DFT results

GeSb2Te4, isolated sheet, ε_biax = -1% in plane by HSE06 => calculated minimum direct band gap 0.770 eV
Ba3ZrSn2O9 (P4/mmm) by HSE06@PBE => calculated minimum direct band gap 3.455 eV
LaBiIn2O6 (R32) by PBE => calculated minimum direct band gap 2.027 eV
In2GaAlO6 (P-6m2), pressure: 3 GPa by RPBE => calculated minimum direct band gap 1.910 eV
Ga8TeSe7 (P3m1), uniaxial strain ε = +1% along [11-20] by HSE06@PBE => calculated minimum direct band gap 1.126 eV
PbCd5Se6 (P3m1), +2.4% (0001) biaxial strain by HSE06@PBE => calculated minimum direct band gap 1.550 eV
zincblende SiGe (F-43m) by GFN1-xTB (tight binding) => calculated minimum direct band gap 1.856 eV
Ba3BPO7 (P63mc), +1.5% [0001] uniaxial strain, lateral dimensions fixed by r²SCAN => calculated minimum direct band gap 3.838 eV